First-principles data

formula  space group  case  method  result
rhombohedral Cd₂SbCl  R3m  with the lattice vectors of Cd₂AsCl  GGA-PBEsol  density of states within about 0.2 eV of the Fermi level 0.202 states/eV per atom; mean Fermi velocity 5.108 10⁵ m/s
PbO2  Fm-3m  at 3 GPa  HSE  density of states within about 0.2 eV of the Fermi level 0.140 states/eV per atom
tetragonal Ti₅Rh₄Al  P4/mmm  with the lattice vectors of Ti₅Mo₄Al  HSE  density of states within about 0.2 eV of the Fermi level 0.872 states/eV per atom
monoclinic As₂Te₅  C2/m  biaxially strained by +2% in the (100) plane  LDA  density of states within about 0.2 eV of the Fermi level 0.162 states/eV per atom